Calculated properties

* Si in place of one N atom 0.8 Å below the N-terminated ε-TaN(10-11) surface, Si shifts off the site during geometry optimization: RPBE on rescaled rev-vdW-DF2 geometries (remark: the same calculation in rev-vdW-DF2 missed its lab check on pure metals) substitution energy (Si taken from solid Si, N returned to gaseous NH3 minus 3/2 H2) 1.05 eV, segregation energy (from the like site 4.8 Å deep, negative if this site is favored) -3.88 eV
* one P atom filling a single Ti vacancy 1.3 Å beneath the Al-terminated (110) facet of Al3Ti, P shifts off the site during geometry optimization: rev-vdW-DF2 (remark: this method missed its lab check on pure metals) substitution energy (P taken from gaseous PH3 minus 3/2 H2, Ti returned to solid Ti) 1.48 eV, segregation energy (from the like site 4.0 Å deep, negative if this site is favored) 0.20 eV
* As in place of one Si atom 4.5 Å below the Si-terminated hexagonal MoSi2(10-11) surface: BEEF-vdW on rescaled rev-vdW-DF2 geometries (remark: the same calculation in rev-vdW-DF2 missed its lab check on pure metals) substitution energy (As taken from gaseous AsH3 minus 3/2 H2, Si returned to solid Si) 0.28 eV
* Rh in place of one Si atom in the top plane of the Si-terminated C54-TiSi2(111) surface, axes a < b < c: r²SCAN+rVV10 on rescaled rev-vdW-DF2 geometries (remark: the same calculation in rev-vdW-DF2 missed its lab check on pure metals; the clean surface is partly reconstructed) substitution energy (Rh taken from solid Rh, Si returned to solid Si) 0.43 eV, segregation energy (from the like site 4.4 Å deep, negative if this site is favored) -0.05 eV
* substitutional As on one Al site 5.3 Å below the Al-terminated Al3Ta(110) surface: BEEF-vdW on rescaled rev-vdW-DF2 geometries (remark: the same calculation in rev-vdW-DF2 missed its lab check on pure metals) substitution energy (As taken from gaseous AsH3 minus 3/2 H2, Al returned to solid Al) 0.32 eV
* Mg_Al in CoAl(110) (Al/Co-terminated, site depth 2.1 Å): BEEF-vdW on rescaled rev-vdW-DF2 geometries (remark: the same calculation in rev-vdW-DF2 missed its lab check on pure metals) substitution energy (Mg taken from solid Mg, Al returned to solid Al) 1.60 eV, segregation energy (from the like site 4.1 Å deep, negative if this site is favored) 0.13 eV
* In in place of one Si atom in the top plane of the Si-terminated NbSi2(10-12) surface: r²SCAN+rVV10 on rescaled rev-vdW-DF2 geometries (remark: the same calculation in rev-vdW-DF2 missed its lab check on pure metals) substitution energy (In taken from gaseous InH3 minus 3/2 H2, Si returned to solid Si) -1.46 eV, segregation energy (from the like site 4.1 Å deep, negative if this site is favored) -1.26 eV
* (111) face of platinum with one oxygen atom incorporated substitutionally in its first atomic layer, O shifts off the site during geometry optimization: r²SCAN+rVV10 on rescaled rev-vdW-DF2 geometries (remark: the same calculation in rev-vdW-DF2 missed its lab check on pure metals; metastable, as the impurity lies lower away from the site) substitution energy (O taken from gaseous H2O minus H2, Pt returned to solid Pt) 2.15 eV, segregation energy (from the like site 4.6 Å deep, negative if this site is favored) -1.20 eV
* Ru_Ti in a-Ti38B25N37, average over sites: PBEsol on r²SCAN geometries (remark: not checked against measurements; a learned potential made the glass) substitution energy (against bulk Ru and bulk Ti) 2.71 eV
* substitutional Zn at a lattice site 0.7 Å below the stepped Mo(321) surface: BEEF-vdW on rescaled rev-vdW-DF2 geometries (remark: the same calculation in rev-vdW-DF2 missed its lab check on pure metals) substitution energy (Zn taken from solid Zn, Mo returned to solid Mo) -0.49 eV, segregation energy (from the like site 4.0 Å deep, negative if this site is favored) -1.04 eV
* substitutional P on one Al site 5.8 Å below the Al-terminated RuAl(100) surface: r²SCAN+rVV10 on rescaled rev-vdW-DF2 geometries (remark: the same calculation in rev-vdW-DF2 missed its lab check on pure metals) substitution energy (P taken from gaseous PH3 minus 3/2 H2, Al returned to solid Al) -0.29 eV
* Cu_Ta in a-Ta50Si20N30, average over sites: r2SCAN (remark: not checked against measurements; a learned potential made the glass) substitution energy (against bulk Cu and bulk Ta) 1.72 eV
* one copper atom incorporated on the scandium sublattice in the outermost plane of the scandium-terminated (010) face of ScSi, axes c < a < b: BEEF-vdW on rescaled rev-vdW-DF2 geometries (remark: the same calculation in rev-vdW-DF2 missed its lab check on pure metals) substitution energy (Cu taken from solid Cu, Sc returned to solid Sc) 1.75 eV
* Mo_Al in IrAl(110) (Al/Ir-terminated, site depth 2.2 Å): r²SCAN+rVV10 on rescaled rev-vdW-DF2 geometries (remark: the same calculation in rev-vdW-DF2 missed its lab check on pure metals) substitution energy (Mo taken from solid Mo, Al returned to solid Al) 2.73 eV, segregation energy (from the like site 4.4 Å deep, negative if this site is favored) -1.05 eV
* Ni in place of one W atom 5.1 Å below the Si-terminated tetragonal WSi2(112) surface: RPBE on rescaled rev-vdW-DF2 geometries (remark: the same calculation in rev-vdW-DF2 missed its lab check on pure metals) substitution energy (Ni taken from ferromagnetic solid Ni, W returned to solid W) 1.29 eV
* substitutional As on one Si site 3.1 Å below the Si-terminated PtSi(011) surface, indices refer to a cell with b < a < c: BEEF-vdW on rescaled rev-vdW-DF2 geometries (remark: the same calculation in rev-vdW-DF2 missed its lab check on pure metals) substitution energy (As taken from gaseous AsH3 minus 3/2 H2, Si returned to solid Si) 0.51 eV, segregation energy (from the like site 5.1 Å deep, negative if this site is favored) 0.12 eV
* Ag in place of one Al atom in the top plane of the Al/Sc-terminated Al3Sc(111) surface: RPBE on rescaled rev-vdW-DF2 geometries (remark: the same calculation in rev-vdW-DF2 missed its lab check on pure metals) substitution energy (Ag taken from solid Ag, Al returned to solid Al) 0.36 eV, segregation energy (from the like site 4.9 Å deep, negative if this site is favored) 0.05 eV
* Sb in place of one Ru atom 3.9 Å below the stepped Ru(10-15) surface: rev-vdW-DF2 (remark: this method missed its lab check on pure metals) substitution energy (Sb taken from gaseous SbH3 minus 3/2 H2, Ru returned to solid Ru) -0.56 eV
* NiAl(110) slab with one Ag atom substituted at the Ni site 2.1 Å below its Al/Ni-terminated surface: RPBE on rescaled rev-vdW-DF2 geometries (remark: the same calculation in rev-vdW-DF2 missed its lab check on pure metals) substitution energy (Ag taken from solid Ag, Ni returned to ferromagnetic solid Ni) 1.56 eV, segregation energy (from the like site 4.2 Å deep, negative if this site is favored) -0.16 eV
* substitutional Mg at a site 3.7 Å below the Rh(100) surface: RPBE on rescaled rev-vdW-DF2 geometries (remark: the same calculation in rev-vdW-DF2 missed its lab check on pure metals) substitution energy (Mg taken from solid Mg, Rh returned to solid Rh) -0.66 eV
* Zn_W in a-W2N, average over sites: PBEsol on r²SCAN geometries (remark: not checked against measurements; a learned potential made the glass) substitution energy (against bulk Zn and bulk W) 0.26 eV
* substitutional Zn at a lattice site 2.2 Å below the stepped Ir(211) surface: r²SCAN+rVV10 on rescaled rev-vdW-DF2 geometries (remark: the same calculation in rev-vdW-DF2 missed its lab check on pure metals) substitution energy (Zn taken from solid Zn, Ir returned to solid Ir) -0.60 eV, segregation energy (from the like site 4.6 Å deep, negative if this site is favored) -0.56 eV
* I substituting for one Si atom in the top layer of the Co/Si-terminated CoSi(100) surface, I shifts off the site during geometry optimization: r²SCAN+rVV10 on rescaled rev-vdW-DF2 geometries (remark: the same calculation in rev-vdW-DF2 missed its lab check on pure metals; the slab may have a lower magnetic state; the clean slab may be magnetic) substitution energy (I taken from gaseous HI minus ½ H2, Si returned to solid Si) -0.28 eV
* substitutional S on one Si site 1.5 Å below the Si-terminated CoSi2(111) surface: rev-vdW-DF2 (remark: this method missed its lab check on pure metals; the thin clean slab is slightly more stable with its upper planes slid) substitution energy (S taken from gaseous H2S minus H2, Si returned to solid Si) 0.67 eV, segregation energy (from the like site 6.1 Å deep, negative if this site is favored) -0.11 eV